DFT-r2SCAN predicts that RbAgF$_{6}$ in R$\bar{3}$ has a calculated band gap E$_{g}$ of 1.95 eV.